Computed values

| Formula | Symmetry | System | Theory | Remark | Result |
|---|---|---|---|---|---|
| perovskite-phase PbTiO$_{3}$ | - | (001) film at +1% biaxial strain, space group Amm2, pseudocubic axes a ≤ b, single domain at 0 K and fixed strain | LDA | the same calculation in r2SCAN+rVV10 missed its lab check; the cell is polar, so this may be a frozen ferroelectric's response | large-signal ε$_{r}$ (E ⊥ film plane, ±1 MV/cm) 233; out-of-plane ΔP at 1 MV/cm 20.54 μC/cm²; energy stored per unit volume at a through-thickness field of 1 MV/cm 9.60 J/cm³ |
| wurtzite ZnO | P63mc | N on O's site next to N on O's site, charge +1, spin 1/2, about C1 symmetry, nucleus: N with 1 N at 1.18 Å and 2 Zn at 2.10 to 2.11 Å, part of the defect, 1.18 Å from the atom with the most spin | HSE06 | this charge is never the stable one | ¹⁴N A-tensor eigenvalue of smallest magnitude -14.7 MHz; principal component of A(¹⁴N) with the second-largest magnitude -16.9 MHz; A(¹⁴N) principal value (largest in magnitude) 48.0 MHz; core spin-polarisation contribution to the ¹⁴N Fermi contact term -19.7 MHz |